| crystal | space group | system | method | result |
|---|---|---|---|---|
| cubic Cs$_2$TaBr$_6$ | Fm-3m, #225 | neutral vacancy on the Cs sublattice, periodic cell with 36 atoms | r2SCAN+SOC | near-Fermi-level density of states (DOS, window half-width ≈ 0.4 eV) 0.659 states/eV per atom |
| tetragonal germanium nitride (Ge$_3$N$_4$) | I4$_1$/amd, #141 | Ru incorporated on the Ge sublattice (6-fold site), 1 of 12 replaced | HSE | theoretical largest energy gap near the Fermi level 1.995 eV; theoretical energy separation between the highest filled and lowest empty states 1.995 eV; total magnetization of the cell 2 μB; largest on-site spin moment 1.575 μB |